Calculated properties

Task: estimate the r2SCAN+rVV10//rev-vdW-DF2 result for solid W(iPr-amd)(C5Me5)(CO)2 (molecular lattice, space group P212121, primitive-cell Z = 4) (remark: the same calculation in rev-vdW-DF2 missed its lab check on differences between like compounds).
Answer: magnitude of the static lattice energy (vibrations neglected) 147.1 kJ mol⁻¹ and ΔH$_{sub}$(298 K) estimated as ΔE$_{static}$ − 2RT 142.1 kJ mol⁻¹

Task: estimate the rev-vdW-DF2 result for the reaction Mo((CH3)3CN)2(N(CH3)2)2* → Mo(CH3C(CH2)(CH3)N)((CH3)3CN)(N(CH3)2)2* + H* on Mo(110) precovered with 11.4 Si per nm² (slab cell with a surface area of 1.75 nm²) (remark: this method missed its lab check on clean surfaces' barriers).
Answer: transition-state energy relative to the gas-phase reactant -1.14 eV and transition-state energy relative to that on the clean surface, both referenced to the gas phase 2.77 eV

Q: What does r2SCAN+rVV10 give for an adsorbed gold atom on freestanding single-layer MoS$_{2}$ (2H phase) under a biaxial tensile strain of 4%?
A: The ground-state charge for electron chemical potential at midgap is 0.00 e.

Q: What does r2SCAN+rVV10//rev-vdW-DF2 give for loss of one H atom from adsorbed NH$_{3}$ to the surface, forming NH$_{2}$* and H*, on Al-terminated RuAl(100) (remark: not checked against measurements)?
A: The ΔE of reaction with adsorbates at infinite separation is -0.15 eV.

Q: What does PBE0-D3(BJ)//ωB97X-D3(BJ) give for the gas-phase dissociative ionization e⁻ + MgBr(OH) → Mg(OH)⁺ + Br + 2 e⁻ (remark: not checked against measurements)?
A: The thermochemical threshold at 0 K is 11.62 eV.

Task: estimate the HSE06 result for V_O–F complex near the a-HfO$_{2}$/a-InGaZnO$_{4}$ interface (distance from interface 1 into the amorphous InGaZnO$_{4}$: 0.8 Å) (remark: one site in one model; a nearby site is lower; a lower state of another sort isn't counted; includes a wider rearrangement of the stack; a lower structure may be missing; not checked against measurements).
Answer: energy gain on capture of a free F atom (positive if bound), Fermi level at the a-InGaZnO$_{4}$ valence band maximum 1.24 eV, energy gain on capture of a free F atom (positive if bound), Fermi level at the centre of the a-InGaZnO$_{4}$ gap 2.55 eV and E$_{bind}$ of F (isolated-atom reference, positive = stable against loss of the atom), E$_{F}$ at the amorphous InGaZnO$_{4}$ CBM 3.86 eV

Q: What does HISS give for an N dangling bond (back-bonded to two Si atoms) with added H near the Si$_{3}$N$_{4}$/Si(001) interface (distance from interface 2 into the amorphous Si$_{3}$N$_{4}$: 4.1 Å) (remark: one site in one model; shallow levels aren't counted; a lower structure may be missing)?
A: The stable charge state throughout the Si band gap is 0.00 e.

Task: estimate the DD-r2SCAN + one-dimensional multiphonon theory with HSE06 coupling result for Ru on Ga's site in zinc-blende GaP (space group F-43m) (net spin 2 μB at charge -1 and 3 μB at charge -2) (remark: the spin is unsure; such values missed their lab check badly, and real capture can be far faster).
Answer: direct non-radiative multiphonon capture cross-section for electrons at room temperature, defect initially in charge state -1 7.7e-19 cm²

Task: estimate the HSE06 on r2SCAN+rVV10 geometries result for the noncentrosymmetric orthorhombic Pca2₁ polymorph of HfO$_{2}$ (coherent with the (111) plane of the polar phase at +2% biaxial strain, in its own most stable orientation) (remark: not checked against measurements).
Answer: highest occupied level relative to that of the polar Pca2_1 film, aligned at the anions 0.00 eV and CBM relative to the polar Pca21 film's CBM, anion-aligned 0.00 eV

Task: estimate the scalar-relativistic ωB97M-V result for an isolated pair of neutral Mg and Ni atoms (lowest electronic state found, relative to the separate atoms) (remark: not checked against measurements).
Answer: interatomic potential at 1.6 Å 3.688 eV, interatomic potential at 1.8 Å 1.495 eV, interatomic potential at 2 Å 0.166 eV and interatomic potential at 2.2 Å -0.419 eV

Q: What does transition-state theory on optB88-vdW//r2SCAN+rVV10 give for the reaction N-H* + Ru(EtCp)(dmpd) → N-Ru(EtCp)* + Hdmpd (Ru(EtCp)(dmpd) = (2,4-dimethylpentadienyl)(ethylcyclopentadienyl)ruthenium) at a full inhibitor layer of butanal (bound by butanal → C4H8O*; 0.9 per nm²) on amorphous Si3N4 with 4.3 NH2 and 4.3 NH per nm² (1.16 nm² cell, gas at 10 Pa) (remark: not checked against measurements; from a constrained structure, not a true saddle; its edge-sharing tetrahedra may be unusually reactive; one patch of a glass that a learned potential made; the slab has a lower form; with estimated vibrations)?
A: The log10 of the reverse rate constant in s⁻¹ at 250 °C is 6.1 and the log10 of the reaction probability per surface collision at 250 °C is -7.3.

Q: What does HSE06 ΔSCF on r2SCAN+rVV10 geometries give for a C atom (in C8H25MoN4; bonded to 3 H and N; one of 8 alike) of reacted Mo(NMe2)4 (turned into C8H25MoN4 (with H from the slab, on O)) on a-Al$_{2}$O$_{3}$ (7.2 OH/nm²) (surface concentration Γ = 0.90 nm⁻²) (remark: not checked against measurements; one small patch, and a learned potential made the glass; the surface is metastable, as it has a lower form; other products may be lower)?
A: The core-level C 1s binding-energy shift (relative to C bonded to 3 H and N in gaseous Mo(NMe2)4) is 0.69 eV.

Task: estimate the RPBE + transition-state theory with r2SCAN vibrations result for the Ni vacancy on Al/Ni-terminated CsCl-type NiAl(211) (ideal cut) (remark: the same calculation in r2SCAN missed its lab check on pure metals' adatoms; a lower path may exist).
Answer: log10 D of the defect itself, not weighted by its concentration, in cm²/s at 300 °C across [01-1] -17.8, common logarithm of the surface mass-transport product δD (cm³/s) across [01-1] in stoichiometric material at 100 °C -39.2, common logarithm of the surface mass-transport product δD (cm³/s) across [01-1] in stoichiometric material at 300 °C -28.2 and common logarithm of the surface mass-transport product δD (cm³/s) across [01-1] in stoichiometric material at 400 °C -25.1

Task: estimate the LDA result for orthorhombic Pca2_1 ZrO$_{2}$:Sc (6.25% of cation sites) with compensating vacancies on 1.56% and additional uncompensated vacancies on 1.56% of the O sites (zero stress, one Zr$_{30}$Sc$_{2}$O$_{62}$ special quasirandom structure (SQS)) (remark: not checked against measurements).
Answer: polycrystalline bulk modulus in the Hill approximation 219 GPa and shear modulus G (VRH) 100 GPa

Q: What does r2SCAN+rVV10 give for F$_{2}$(ads) on a-SiO$_{2}$, Si-CH$_{3}$ site density 4.1 /nm² (undissociated, 0.69 molecules/nm²) (remark: one small patch, and a learned potential made the glass; at best metastable, as a reacted form is lower in r2SCAN+rVV10)?
A: The net QTAIM charge of the adsorbate is -0.03 e and the vacuum-level change caused by the adsorbate is 0.01 eV.

Task: estimate the TASK on r2SCAN geometries result for 3C-SiC (F-43m) with P on 0.926% of the Si sites (4.5×10²⁰ cm⁻³) (periodic array of neutral dopants, at the undoped r2SCAN lattice, no spin-orbit coupling) (remark: the same calculation in HSE06 missed its lab check).
Answer: electron effective mass from the plasma frequency (undoped host, rigid bands, same n) 0.308 mₑ and unscreened plasma energy of the undoped host in the rigid-band approximation at the same electron concentration 1.42 eV

Task: estimate the r2SCAN ΔSCF on r2SCAN+rVV10 geometries result for an N atom (in C6H19N2Si, which has no bond to the surface; bonded to H, 2 C and Si) of reacted SiMe2(NMe2)2 (turned into C6H19N2Si (with H from the slab, with no bond to the surface)) on Ru(0001) with one fcc-bound H atom per top-layer Ru atom (surface concentration Γ = 0.99 nm⁻²) (remark: not checked against measurements; other products may be lower).
Answer: initial-state part of the N 1s shift (relative to N bonded to 2 C and Si in gaseous SiMe2(NMe2)2, after adding the adsorbate-free surface's work function) 5.06 eV

Q: What does r2SCAN give for a regular Si-O bond near the interface of monoclinic HfO2(001) on amorphous SiO2 (0.6 Å into the amorphous SiO2 from interface 1, total charge 0, reaction: Si-O + H2 → Si-H + H-O) (remark: one path at one site in one model; the bonds that change differ from those named; may include a change elsewhere in the stack; not checked against measurements)?
A: The relative energy of the initial state (zero: separated neutral site and H$_{2}$ gas molecule) is -0.03 eV and the relative energy of the final state (zero: separated neutral site and H$_{2}$ gas molecule) is 1.04 eV.

Q: What does LAK on r2SCAN geometries give for a Ga atom (neighbours O at 1.82, 1.84 and 1.87 Å; nearest metal Zn at 2.89 Å; 1.75 Å from the defect) with the most spin in its sphere at an O vacancy holding one H (charge 0; as H on metal; the missing O was bonded to 1 Ga and 2 Zn; nearest metals Ga at 1.7 Å, Zn at 1.8 Å, Zn at 1.8 Å, In at 3.1 Å and Zn at 3.5 Å) in a-InGaZnO$_{4}$ (low density, 5.24 g/cc) (remark: not checked against measurements; a learned potential made the glass; it may ionize in a larger cell; the isotropic part lacks core polarization; this form is never the stable one in HSE06)?
A: The isotropic hyperfine coupling a$_{iso}$ of gallium-69 is 1129 MHz, the ⁶⁹Ga principal hyperfine coupling (smallest in magnitude) is 1073 MHz, the ⁶⁹Ga hyperfine principal value (intermediate in magnitude) is 1073 MHz and the principal ⁶⁹Ga HFCC (largest in magnitude) is 1240 MHz.

Task: estimate the r2SCAN on r2SCAN+rVV10 geometries result for an I atom (in H2ISi; bonded to Si, and to Si of the surface) of reacted SiH2I2 (split into H2ISi (on Si) and I (on Si)) on clean (100) surface of silicon with p(2×2) ordering of buckled dimers (surface concentration Γ = 0.85 nm⁻²) (remark: other products may be lower).
Answer: ground-state q$_{Bader}$(I) -0.43 e, Bader atomic charge q(I) in the core-hole final state, hole charge counted 0.08 e and Bader electron gain ΔN of the adsorbate in response to core ionization (overestimates the transferred charge) 0.45

Q: What does r2SCAN give for an O atom (bonded to 1 In and 2 Ga at 1.85 to 2.14 Å) in amorphous In-Ga-Zn oxide (In:Ga:Zn = 2:2:1) (defect-free, quenched sample 8) (remark: such values missed their lab check; a learned potential made the glass)?
A: The ¹⁷O quadrupolar coupling constant C_Q is 5.21 MHz and the asymmetry parameter η of the electric field gradient tensor is 0.59.

Q: What does PBEsol on r2SCAN geometries give for interstitial Rh in amorphous Ti$_{37}$Al$_{27}$C$_{36}$ (starting positions at the largest voids, after relaxation, mean over sites) (remark: the same calculation in r2SCAN missed its lab check; a learned potential made the glass; other atoms move most in some hops; some hops don't start from their lowest state; single hops understate the barrier to diffusion)?
A: The lowest hopping barrier (single jump) is 0.78 eV and the dissolution energy at the saddle point of the lowest-barrier hop, relative to bulk Rh is -0.66 eV.

Q: What does B3LYP-D4/C-PCM give for the sixth transition state in the aqueous cleavage of the Si-N bond of Si(NH2)3-NHSiH3 (a cluster model of silicon nitride) by water (helped by NH4⁺) (3 further explicit waters, etchant at 1 mol/L, associative path; at this point: Si-N breaks)?
A: The Si–N(leaving group) distance is 2.499 Å and the absolute value of the imaginary frequency is 126 1/cm.

Q: What does r2SCAN give for V_O–F complex near the a-Al$_{2}$O$_{3}$/a-In$_{3}$GaZn$_{2}$O$_{8}$ interface (distance from interface 1 into the amorphous In$_{3}$GaZn$_{2}$O$_{8}$: 0.4 Å) (remark: one site in one model; not checked against measurements)?
A: The E$_{b}$(F) at constant q = +1 (vs. free F atom, E$_{b}$ > 0 means bound) is 6.34 eV.